First-principles data

H-terminated Si(001)-(2×1) except at the reaction site, reaction GeH3CH3(g) → GeH2CH3* + H* (dissociative adsorption) at neighbouring atoms of two dimers in one row (bare Si and bare Si), A = 2.36 nm² per surface cell by transition-state theory on rev-vdW-DF2//r2SCAN+rVV10 (remark: r2SCAN+rVV10 missed its lab check on barriers) → log rate (base 10, s⁻¹ per free site) with the gas at 1 Torr as the initial state, at 600 °C 4.4, log rate (base 10, s⁻¹ per free site) with the gas at 1 Torr as the initial state, at 800 °C 4.0, log rate (base 10, s⁻¹ per free site) with the gas at 1 Torr as the initial state, at 1000 °C 3.7, log₁₀ of the first-order rate constant for reaction from the adsorbed state, in s⁻¹, at 400 °C 11.6, log₁₀ of the first-order rate constant for reaction from the adsorbed state, in s⁻¹, at 600 °C 11.7, log₁₀ of the first-order rate constant for reaction from the adsorbed state, in s⁻¹, at 800 °C 11.7
amorphous Ga2O3, Ga atom (bonded to 4 O; 3.66 Å from the defect) at an O vacancy (charge +2; the missing O was bonded to 2 Ga; nearest metals Ga at 2.5 Å, Ga at 2.9 Å, Ga at 3.2 Å, Ga at 3.4 Å and Ga at 3.6 Å) by HSE06 on r2SCAN geometries (remark: such values missed their lab check; a learned potential made the glass; includes a lasting rearrangement of the glass) → ⁷¹Ga NMR quadrupolar coupling parameter C_Q 15.3 MHz
an adlayer of atomic B on Rh(100), 1.16 nm² cell by rev-vdW-DF2 (remark: the surface itself rearranges; the thin slab's top layer has slid) → WF at 13.8 per nm² 5.65 eV, Bader net charge per adsorbed species (mean) at 13.8/nm² 0.18 e
W(110) (clean surface), ordered monolayer of the carboxylic acid C9H18O2 (R-COOH → RCOO* + ½ H2, R = octyl), Γ = 4.72 molecules nm⁻², 1/cell by rev-vdW-DF2 (remark: not checked against measurements; a carboxylate has bent over, and binds through its carbon too) → grafting energy per molecule from the vapour onto the ungrafted surface (favourable when negative) -2.81 eV, monolayer formation energy per unit area from the uncoated surface and the gas (negative if favourable) -13.3 eV/nm²